Computed values

| Crystal | Symmetry | Method | Remark | Enthalpy of mixing ΔH_mix from the Pm3̄m end members Ti₃Sn and Zr₃Sn [meV per atom] |
|---|---|---|---|---|
| Zr₂TiSn | P4/mmm | optB88-vdW | doubtful: the cell and its end members may not have kept one structure | 17.57 |
| ZrTi₅Sn₂ | I4/mmm | PBEsol | doubtful: the cell and its end members may not have kept one structure | 16.31 |